First-principles data

Within DFT-r2SCAN, hcp Mg [P63/mmc] is found to have an electron-phonon resistivity at 300 K along the direction of highest conductivity of 3.68 μΩ-cm.